Computed values

| Crystal | Symmetry | System | Functional | Remark | Result |
|---|---|---|---|---|---|
| NiSi | Pnma | Nb on Ni's site | r2SCAN | not checked against measurements | relative formation energy of Nb (most stable site = 0) under extreme Ni-rich conditions, at which a native defect forms at no energy cost 1.35 eV; relative formation energy of Nb (most stable site = 0) under extreme Si-rich conditions, at which a native defect forms at no energy cost 0.00 eV; formation energy relative to the most stable Nb site, at the midpoint of the chemical potential range 0.00 eV |
| orthorhombic TiSi$_{2}$ | Fddd | Nb$_\text{Ti}$ defect, a < b < c | RPBE | not checked against measurements | relative formation energy of Nb (most stable site = 0) under extreme Ti-rich conditions, at which a native defect forms at no energy cost 0.00 eV; relative formation energy of Nb (most stable site = 0) under extreme Si-rich conditions, at which a native defect forms at no energy cost 0.00 eV; formation energy relative to the most stable Nb site, at the midpoint of the chemical potential range 0.00 eV |
| tetragonal MoSi$_{2}$ | I4/mmm | Nb$_\text{Si}$ defect | r2SCAN | not checked against measurements | relative formation energy of Nb (most stable site = 0) under extreme Mo-rich conditions, at which a native defect forms at no energy cost 0.00 eV; relative formation energy of Nb (most stable site = 0) under extreme Si-rich conditions, at which a native defect forms at no energy cost 7.59 eV; formation energy relative to the most stable Nb site, at the midpoint of the chemical potential range 3.16 eV |
| cubic NiAl | Pm$\bar{3}$m | Nb$_\text{Al}$ defect | r2SCAN | not checked against measurements | relative formation energy of Nb (most stable site = 0) under extreme Ni-rich conditions, at which a native defect forms at no energy cost 0.00 eV; relative formation energy of Nb (most stable site = 0) under extreme Al-rich conditions, at which a native defect forms at no energy cost 0.00 eV; formation energy relative to the most stable Nb site, at the midpoint of the chemical potential range 0.00 eV |
| CoSi | P213 | Nb on Co's site | PBEsol | not checked against measurements; it's magnetic in only some functionals | relative formation energy of Nb (most stable site = 0) under extreme Co-rich conditions, at which a native defect forms at no energy cost 3.41 eV; relative formation energy of Nb (most stable site = 0) under extreme Si-rich conditions, at which a native defect forms at no energy cost 0.00 eV; formation energy relative to the most stable Nb site, at the midpoint of the chemical potential range 1.38 eV |
| Al3Sc | Pm-3m | Nb on Sc's site | PBEsol | not checked against measurements | relative formation energy of Nb (most stable site = 0) under extreme Al-rich conditions, at which a native defect forms at no energy cost 0.00 eV; relative formation energy of Nb (most stable site = 0) under extreme Sc-rich conditions, at which a native defect forms at no energy cost 0.56 eV; formation energy relative to the most stable Nb site, at the midpoint of the chemical potential range 0.00 eV |